Q: What does sX-LDA give for Mo3WTi2C6 (P-3m1, trigonal)?
A: The calculated band gap is 0.00 eV.